Computed values

Within r2SCAN, a Ti interstitial defect (Ti$_\text{i}$) in monoclinic hafnia [#14] (N↑ − N↓ equivalent to 0 μB at q = 0 and 1 μB at q = -1) (remark: the spin is unsure; a lower electronic state was found; such values missed their lab check) is found to have a ΔE$_{rel}$ at q = 0, initial geometry q = -1 of 0.79 eV, a Huang–Rhys factor in charge state 0, starting from the geometry of charge state -1 of 42, an effective vibrational quantum ħΩ at charge 0 along the generalized coordinate Q between charge states 0 and -1 of 13 meV and an effective vibrational quantum ħΩ at charge -1 along the generalized coordinate Q between charge states 0 and -1 of 21 meV.
Within HISS, a vacancy–H defect pair (Va$_\text{O}$–H$_\text{i}$) in B4 zinc oxide (total magnetic moment 0 μB for q = +3 and 1 μB for q = +2, metastable configuration at q = +2) (remark: one charge is never the lowest (negative U); the pair isn't bound at some charges; such values missed their lab check) is found to have a ΔE$_{rel}$ at q = +3, initial geometry q = +2 of 1.29 eV, a Huang–Rhys factor in charge state +3, starting from the geometry of charge state +2 of 71, an effective vibrational quantum ħΩ at charge +3 along the generalized coordinate Q between charge states +3 and +2 of 16 meV, an effective vibrational quantum ħΩ at charge +2 along the generalized coordinate Q between charge states +3 and +2 of 16 meV and an emission linewidth at 0 K for hole capture by the +2 charge state of 0.44 eV.
N incorporated on the Si sublattice (N$_\text{Si}$) in zinc-blende SiGe (ordered alloy, total magnetic moment 1 μB for q = 0 and 0 μB for q = -1, metastable configuration for q = -1) was studied in HISS (remark: the same atoms are lower as another defect; such values missed their lab check), where its ΔE$_{rel}$ at q = 0, initial geometry q = -1 equals 0.04 eV, its Huang–Rhys factor in charge state 0, starting from the geometry of charge state -1 equals 1.3, its effective vibrational quantum ħΩ at charge 0 along the generalized coordinate Q between charge states 0 and -1 equals 28 meV, its ΔE$_{rel}$ at q = -1, initial geometry q = 0 equals 0.04 eV, its Huang–Rhys factor in charge state -1, starting from the geometry of charge state 0 equals 1.3 and its effective vibrational quantum ħΩ at charge -1 along the generalized coordinate Q between charge states 0 and -1 equals 28 meV.
Within HISS, Ge incorporated on the N sublattice (Ge$_\text{N}$) in w-aluminum nitride (N↑ − N↓ equivalent to 1 μB at q = +4 and 2 μB at q = +3) (remark: one charge is never the lowest (negative U); an unsure charge correction; such values missed their lab check) is found to have a ΔE$_{rel}$ at q = +4, initial geometry q = +3 of 1.08 eV, a Huang–Rhys factor in charge state +4, starting from the geometry of charge state +3 of 39, an effective vibrational quantum ħΩ at charge +4 along the generalized coordinate Q between charge states +4 and +3 of 24 meV, a ΔE$_{rel}$ at q = +3, initial geometry q = +4 of 2.09 eV, a Huang–Rhys factor in charge state +3, starting from the geometry of charge state +4 of 76 and an effective vibrational quantum ħΩ at charge +3 along the generalized coordinate Q between charge states +4 and +3 of 26 meV.
Within r2SCAN, Rh incorporated on the Si sublattice (Rh$_\text{Si}$) in β-silicon nitride (N↑ − N↓ equivalent to 1 μB at q = -4 and 0 μB at q = -5) (remark: an unsure charge correction; such values missed their lab check) is found to have a ΔE$_{rel}$ at q = -4, initial geometry q = -5 of 0.78 eV, a Huang–Rhys factor in charge state -4, starting from the geometry of charge state -5 of 16, an effective vibrational quantum ħΩ at charge -4 along the generalized coordinate Q between charge states -4 and -5 of 38 meV, a ΔE$_{rel}$ at q = -5, initial geometry q = -4 of 0.83 eV, a Huang–Rhys factor in charge state -5, starting from the geometry of charge state -4 of 16 and an effective vibrational quantum ħΩ at charge -5 along the generalized coordinate Q between charge states -4 and -5 of 44 meV.
A vacant In site (Va$_\text{In}$) in zinc-blende indium phosphide [#216] (N↑ − N↓ equivalent to 1 μB at q = -2 and 0 μB at q = -3) was studied in DD-r2SCAN (remark: such values missed their lab check), where its ΔE$_{rel}$ at q = -2, initial geometry q = -3 equals 0.26 eV, its Huang–Rhys factor in charge state -2, starting from the geometry of charge state -3 equals 20, its effective vibrational quantum ħΩ at charge -2 along the generalized coordinate Q between charge states -2 and -3 equals 12 meV, its ΔE$_{rel}$ at q = -3, initial geometry q = -2 equals 0.42 eV, its Huang–Rhys factor in charge state -3, starting from the geometry of charge state -2 equals 31 and its effective vibrational quantum ħΩ at charge -3 along the generalized coordinate Q between charge states -2 and -3 equals 13 meV.
Within HSE06, a S–Ni defect pair (S$_\text{Si}$–Ni$_\text{i}$) in diamond cubic silicon [#227] (N↑ − N↓ equivalent to 0 μB at q = +2 and 1 μB at q = +1) (remark: such values missed their lab check) is found to have a ΔE$_{rel}$ at q = +2, initial geometry q = +1 of 0.13 eV, a Huang–Rhys factor in charge state +2, starting from the geometry of charge state +1 of 6.6, an effective vibrational quantum ħΩ at charge +2 along the generalized coordinate Q between charge states +2 and +1 of 19 meV, a ΔE$_{rel}$ at q = +1, initial geometry q = +2 of 0.08 eV, a Huang–Rhys factor in charge state +1, starting from the geometry of charge state +2 of 4.4 and an effective vibrational quantum ħΩ at charge +1 along the generalized coordinate Q between charge states +2 and +1 of 18 meV.
An oxygen–silicon divacancy (Va$_\text{O}$–Va$_\text{Si}$) in low quartz (silica) (total magnetic moment 0 μB for q = +2 and 1 μB for q = +1, metastable configuration at q = +2) was studied in DD-r2SCAN (remark: a lower electronic state was found; it has rearranged away from the named sites; one charge is never the lowest (negative U); an unsure charge correction; such values missed their lab check), where its ΔE$_{rel}$ at q = +2, initial geometry q = +1 equals 4.28 eV and its ΔE$_{rel}$ at q = +1, initial geometry q = +2 equals 4.06 eV.